Compound  Case  Functional  Remark  Thermochemical threshold at 0 K [eV]
gas-phase dissociative ionization e⁻ + Te(NH2)(OtBu) → Te(OtBu) + NH2⁺ + 2 e⁻  -  CCSD(T)//ωB97X-D3(BJ)  not checked against measurements  13.54
the gas-phase dissociative ionization e⁻ + Nb(tBu)F4 → Nb(tBu)F3 + F⁺ + 2 e⁻  -  r2SCAN-D4//ωB97X-D3(BJ)  not checked against measurements  23.06
gas-phase dissociative electron attachment e⁻ + P(NH2)(NHtBu)2 → P(NH2)(NHtBu) + NHtBu⁻  -  PBE0-D3(BJ)//ωB97X-D3(BJ)  not checked against measurements  2.48
gas-phase dissociative ionization e⁻ + Pd(NH2)(hfac) → Pd(hfac) + NH2⁺ + 2 e⁻  hfac: hexafluoroacetylacetonato  r2SCAN-D4//ωB97X-D3(BJ)  not checked against measurements  13.33
gas-phase dissociative ionization e⁻ + SeMe(OtBu) → SeMe⁺ + OtBu + 2 e⁻  -  PBE0-D3(BJ)//ωB97X-D3(BJ)  not checked against measurements  10.99
gas-phase dissociative electron attachment e⁻ + AsCl2(hmds) → AsCl(hmds)⁻ + Cl  hmds: bis(trimethylsilyl)amido  PBE0-D3(BJ)//ωB97X-D3(BJ)  not checked against measurements  1.74
gas-phase ion-pair formation e⁻ + SnCl3(NHMe) → SnCl3⁻ + NHMe⁺ (rearranged) + e⁻  -  CCSD(T)//ωB97X-D3(BJ)  not checked against measurements  4.68
gas-phase dissociative ionization e⁻ + SiMe(NMe2)2 → SiMe(NMe2) + NMe2⁺ (rearranged) + 2 e⁻  -  PBE0-D3(BJ)//ωB97X-D3(BJ)  not checked against measurements  8.16
gas-phase ion-pair formation e⁻ + Mg(EtCp)F → Mg(EtCp)⁺ + F⁻ + e⁻  -  ωB97M-V//ωB97X-D3(BJ)  not checked against measurements  9.09
gas-phase dissociative ionization e⁻ + CrO2H(NMe2) → CrO2H⁺ (rearranged) + NMe2 + 2 e⁻  -  B2GP-PLYP-D3(BJ)//ωB97X-D3(BJ)  not checked against measurements; the double hybrid and the other functionals disagree; spin-contaminated  12.35
gas-phase dissociative ionization e⁻ + Cu(OH)(iPr-amd) → Cu(iPr-amd)⁺ + OH + 2 e⁻  iPr-amd: N,N'-diisopropylacetamidinato  r2SCAN-D4//ωB97X-D3(BJ)  not checked against measurements  10.08
gas-phase dissociative ionization e⁻ + SnCl2(NMe2) → SnCl(NMe2) + Cl⁺ + 2 e⁻  -  CCSD(T)//ωB97X-D3(BJ)  not checked against measurements  14.97